Simulation summary

A surface Zn atom (bonded to 3 O, and to O of the adsorbate; 0.9 Å below the adsorbate-free surface's top heavy atom) beside the adsorbed product of the step O-AlMeCl* + H2O → O-AlCl(OH)* + CH4 (earlier: AlMe2Cl monomer binds at O-H and loses Me as CH4) on amorphous InGaZnO4 with 6.9 OH per nm² (coverage 0.86 per nm²) was studied in PBEsol ΔSCF on r²SCAN+rVV10 geometries (remark: its lab check passed, but had no case like this; one small patch, and a learned potential made the glass; the surface is metastable, as it has a lower form; its calibration, in a metal, may not carry over; the product may have lower forms), where its core-level Zn 2p3/2 binding energy (from the vacuum level of the adsorbate-free surface, calibrated to one measured line) equals 1026.38 eV.